Calculated properties

Calculations on rhombohedral CSi3 (space group R-3m) with PBEsol+SOC yield a density of states within about 0.2 eV of the Fermi level of 0.401 states/eV per atom and a mean Fermi velocity of 6.932 10⁵ m/s. Calculations on trigonal CN3TaW3 (space group P3m1) with r²SCAN yield a density of states within about 0.2 eV of the Fermi level of 0.365 states/eV per atom. Calculations on trigonal Al2Si2Sr (space group P-3m1) with PBE+D3 yield a density of states within about 0.2 eV of the Fermi level of 0.135 states/eV per atom. With rSCAN, we obtain for hexagonal RuSi (space group P-6m2) a density of states within about 0.2 eV of the Fermi level of 0.580 states/eV per atom and a mean Fermi velocity of 6.480 10⁵ m/s. Calculations on orthorhombic O6Pb2SbV (space group Pmm2) with LAK yield a density of states within about 0.2 eV of the Fermi level of 0.139 states/eV per atom, a spin polarisation near the Fermi level of 40.41 % and a largest spin moment on one atom of 0.978 μB. With PBEsol, we obtain for rhombohedral HgLi4Rh2Si (space group R3m) a density of states within about 0.2 eV of the Fermi level of 0.383 states/eV per atom. Calculations on zinc-blende GeSn with LDA (remark: doubtful) yield a density of states within about 0.2 eV of the Fermi level of 0.045 states/eV per atom. With LDA, we obtain for Co2InSb (space group P21) (-1.5% uniaxial strain along [001]) (remark: doubtful: the average over energy may be far from the value at the Fermi level itself, and can even change the other way) a density of states within about 0.2 eV of the Fermi level of 0.632 states/eV per atom. Calculations on tetragonal S2ScSi2V (space group P4mm) with PBEsol yield a density of states within about 0.2 eV of the Fermi level of 0.475 states/eV per atom. Calculations on RhCuAl4 (space group P4/mmm) with PBEsol yield a density of states within about 0.2 eV of the Fermi level of 0.470 states/eV per atom. With r²SCAN, we obtain for Bi2RuAlO6 (space group P4/mmm) a density of states within about 0.2 eV of the Fermi level of 0.203 states/eV per atom, a spin polarisation near the Fermi level of -66.52 % and a largest spin moment on one atom of 0.946 μB. With PBE, we obtain for rhombohedral CoCuSi4 (space group R-3m) (under 4 GPa pressure) a density of states within about 0.2 eV of the Fermi level of 0.265 states/eV per atom.